Calculated properties

Task: estimate the PBEsol ΔSCF on r²SCAN+rVV10 geometries result for a surface O atom (bonded to Si, and to Si of the adsorbate; 0.7 Å below the adsorbate-free surface's top heavy atom; one of 3 alike) beside the adsorbed product of the step O-H* + (O)2Si(SiCl3)Cl* → (O)3Si(SiCl3)* + HCl (earlier: Si2Cl6 binds at O-H and loses Cl as HCl, then the grafted group loses Cl as HCl to another O-H; SiCl3 = trichlorosilyl) on amorphous SiO2 with 4.1 OH per nm² (coverage 0.69 per nm²) (remark: its lab check passed, but had no case like this; one small patch, and a learned potential made the glass; the surface is metastable, as it has a lower form; the product may have lower forms).
Answer: O 1s core ionization energy (relative to the vacuum level of the surface with no adsorbate, calibrated using one experimental peak) 538.22 eV and O 1s CLS relative to the substrate component 0.05 eV

Q: What does HSE06 ΔSCF on r²SCAN+rVV10 geometries give for a surface O atom (bonded to 3 Al; accepting an H bond from O; 2.9 Å below the adsorbate-free surface's top heavy atom) beside reacted SiHCl3 (split into Cl2H2OSi (with OH from the slab, with no bond to the surface) and Cl (on Al)) on Al2O3 (amorphous, 7.2 surface OH per nm²) (coverage 0.90 per nm²) (remark: its lab check passed, but had no case like this; one small patch, and a learned potential made the glass; the surface is metastable, as it has a lower form; other products may be lower)?
A: The O 1s core ionization energy (relative to the vacuum level of the surface with no adsorbate, calibrated using one experimental peak) is 535.73 eV and the O 1s CLS relative to the substrate component is -0.26 eV.

Task: estimate the HSE06 ΔSCF on r²SCAN+rVV10 geometries result for a surface O atom (bonded to 3 Ti; 2.0 Å below the surface's top heavy atom; one of 6 alike) of fluorinated anatase TiO2(101), with 5.2 terminal F and 5.2 bridging F per nm² (remark: its lab check passed, but had no case like this).
Answer: EB(O 1s) (E_vac = 0, calibrated to one experimental line) 537.67 eV and O 1s CLS relative to the substrate component 0.14 eV

Q: What does HSE06 ΔSCF on r²SCAN+rVV10 geometries give for a surface O atom (bonded to 2 Ga, and to Hf of the adsorbate; 0.2 Å below the adsorbate-free surface's top heavy atom) beside intact adsorbed HfCp(NMe2)3 on bare a-InGaZnO4 surface (coverage 0.86 per nm²) (remark: its lab check passed, but had no case like this; one small patch, and a learned potential made the glass)?
A: The O 1s core ionization energy (relative to the vacuum level of the surface with no adsorbate, calibrated using one experimental peak) is 535.94 eV and the O 1s CLS relative to the substrate component is -0.11 eV.